Computed values

When P substituting for Si in atomic plane 2 of the interface between amorphous Ti₀.₆₂(Si,Ge)0.38 and Si₀.₅Ge₀.₅ (site 1, coordinated by 2 Ge and 2 Si, sample 2) is calculated with a tunnelling model on HSE06 + SOC, the log10(ρc [Ω·cm²]) is -9.09.
We ran r²SCAN (VASP, on a learned potential's structure, cutoff ev: 450, mesh ang: 45) on a Σ3(110) twist grain boundary in Cu and found that its specific grain-boundary energy is 0.819 J m-2.
When substitutional P on Si site 3 (2 Pt and 2 Si neighbors) in layer 1 of the a-Pt₀.₅₀Si₀.₅₀/Si interface (sample 2) is calculated with HSE06 + SOC, the E_seg relative to the bulk is -1.12 eV and the electron SBH shift is -0.120 eV.
When the oxygen atom moving along the Si⁰–Si⁺–O linkage at the interface between (111) silicon and SiO₂ (entry 21 of model E, Si–Si distance 2.38 Å, Si–O–Si angle 127°) subjected to -1.5% strain is calculated with HSE06, the defect formation energy relative to the atom in c-Si is -0.84 eV, the reaction energy ΔE for the diffusion step is 5.16 eV and the hopping barrier is 5.16 eV.